Task: estimate the PBEsol on r2SCAN+rVV10 geometries result for (0001)-oriented wurtzite Al$_{0.67}$Sc$_{0.33}$N between shorted (110)-oriented molybdenum electrodes (8 cation planes thick, ordered alloy with zigzag chains of the rarer cation, bcc Mo strained to fit the film, abrupt single-domain model, with 1/3 N added for each outermost cation at its top interface, polarized toward the top interface) (remark: not checked against measurements).
Answer: ΔΦ$_{Bn}$ (top interface, vs. stoichiometric interface) 0.14 eV